Simulation summary

DD-RSH-CAM run on baddeleyite-type HfO2, Fe dopant on a Hf site (Fe_Hf) (remark: less sure for a partly filled d or f shell; this method missed its lab check) finished: transition level above valence band (0/-1) = 1.52 eV, transition level below conduction band (0/-1) = 5.32 eV, transition level above valence band (-1/-2) = 4.58 eV, transition level below conduction band (-1/-2) = 2.27 eV